According to EAM (force field), CoAg [No. 166] ([0001] axis strained uniaxially by +1.5%) has a strain energy of 1.960 meV per atom and a uniaxial stress σ (positive in tension) of 2.930 GPa.
At the r²SCAN level, corundum-type Mg4Ta2O9 [P-3c1] (+3% biaxial strain in the (11-20) plane, other dimensions held) (remark: doubtful) shows a strain energy of 20.68 meV per atom.
According to rigid-ion Morse (force field), GeSi3O8 [No. 71] (biaxially strained by +3% in the (010) plane) has a strain energy of 26.87 meV per atom and an average in-plane stress (tensile positive) of 15.86 GPa.
According to GGA-PBEsol, ZnSnO3 (zinc tin trioxide) [No. 12] ([010] axis strained uniaxially by +1%) has a strain energy of 0.780 meV per atom and a uniaxial stress σ (positive in tension) of 2.170 GPa.
According to r²SCAN, BaSrTi2O6 (BST 50/50) [No. 38] (biaxially strained by +3% in the (001) plane) has a strain energy of 23.51 meV per atom and an average in-plane stress (tensile positive) of 9.469 GPa.
According to r²SCAN, Si3GeN4SeO [No. 1] (biaxially strained by +0.75% in the (100) plane) has a strain energy of 1.538 meV per atom and an average in-plane stress (tensile positive) of 2.532 GPa.
At the GGA-PBEsol level, CdZnTe2 [P3m1] (+3% biaxial strain in the (0001) plane, other dimensions held) shows a strain energy of 15.92 meV per atom and an average in-plane stress (tensile positive) of 2.692 GPa.
At the PET-OMAD-S (machine-learned potential) level, HgCdSTe [No. 160] (+1.5% biaxial strain parallel to (10-10), zero out-of-plane strain) shows a strain energy of 4.336 meV per atom and an average in-plane stress (tensile positive) of 1.514 GPa.
According to PET-OMAD-S+D3(BJ) (machine-learned potential), BaCa2F6 [P-3m1] (+0.8% biaxial strain in the (0001) plane) has a strain energy of 0.652 meV per atom and an average in-plane stress (tensile positive) of 0.869 GPa.
According to SevenNet-l3i5+D3(BJ) (machine-learned potential), monoclinic zirconium(IV) oxide ([010] axis strained uniaxially by -1%) has a strain energy of 0.840 meV per atom and a uniaxial stress σ (positive in tension) of -2.169 GPa.
At the GFN1-xTB (tight binding) level, SiSn [P3m1] (+3% biaxial strain in the (0001) plane) shows a strain energy of 10.44 meV per atom and an average in-plane stress (tensile positive) of 2.136 GPa.
According to EAM (force field), Co3Pt2Ni3 [P-4m2] (+0.8% biaxial strain in the (001) plane) has a strain energy of 0.705 meV per atom and an average in-plane stress (tensile positive) of 1.185 GPa.
According to GFN1-xTB (tight binding), Ga6AlP2As5 [No. 8] (uniaxial [100] strain of +1%, laterally clamped) has a strain energy of 0.648 meV per atom and a uniaxial stress σ (positive in tension) of 0.903 GPa.
At the MACE-MPA-0 (machine-learned potential) level, α-scandium (biaxially strained by +0.75% in the (10-10) plane) shows a strain energy of 0.793 meV per atom and an average in-plane stress (tensile positive) of 0.688 GPa.
At the GGA-PBEsol level, In4Al2P3Sb3 [Cm] (-1.5% biaxial strain in the (001) plane) shows a strain energy of 4.462 meV per atom and an average in-plane stress (tensile positive) of -1.729 GPa.
At the PET-OMat-S (machine-learned potential) level, AlInGa6Sb8 [No. 216] (biaxially strained by +2% in the (110) plane) shows a strain energy of 6.909 meV per atom and an average in-plane stress (tensile positive) of 1.756 GPa.
At the MACE-MPA-0 (machine-learned potential) level, Ga3ScO6 [No. 8] (biaxially strained by -3.6% in the (001) plane) shows a strain energy of 28.20 meV per atom and an average in-plane stress (tensile positive) of -10.86 GPa.
According to MACE-MPA-0 (machine-learned potential), NaI [Fm-3m] (-4.5% uniaxial strain along [111]) has a strain energy of 3.729 meV per atom and a uniaxial stress σ (positive in tension) of -0.723 GPa.
According to PET-OMAD-S (machine-learned potential), Cd4ZnTe5 [Imm2] (-3% biaxial strain in the (001) plane, other dimensions held) has a strain energy of 17.80 meV per atom and an average in-plane stress (tensile positive) of -3.083 GPa.
According to PET-MAD-S 1.6 (machine-learned potential), NbMoN2 [No. 164] (biaxially strained by +1.2% in the (10-10) plane) has a strain energy of 5.363 meV per atom and an average in-plane stress (tensile positive) of 7.035 GPa.
According to GGA-PBE, Ge2Sb2Te5 (GST225) [No. 8] (biaxially strained by -1% in the (001) plane) (remark: doubtful) has a strain energy of 1.776 meV per atom.
At the PET-MAD-S 1.6 (machine-learned potential) level, ScInN2 [No. 123] ([001] axis strained uniaxially by -1%) shows a strain energy of 0.994 meV per atom and a uniaxial stress σ (positive in tension) of -2.708 GPa.
According to PET-OMAD-S (machine-learned potential), TaTiRu2Rh2Co2 [Pmmm] (+2.4% biaxial strain in the (001) plane) has a strain energy of 17.11 meV per atom and an average in-plane stress (tensile positive) of 8.332 GPa.
At the EAM (force field) level, MoFeAl6 [No. 12] (biaxially strained by -1.2% in the (100) plane) (remark: doubtful: it relaxed to a cell whose proportions differ from the given one's by over 8%) shows a strain energy of 1.618 meV per atom and an average in-plane stress (tensile positive) of -1.331 GPa.